First-principles data

Cs3 F1 H2 in Cmcm was studied in DFT-LDA, where its median optical excitation energy equals 7.468 eV.